Computed values

According to DFT (r2SCAN), Au dopant at the fcc-Cu Σ17[001](410) STGB (one solute per 0.79 nm² of GB, occupying the Cu site that is most compressed) (remark: this method missed its lab check) has a segregation energy from substitutional solution in bulk copper (negative when the solute is bound) of 0.26 eV.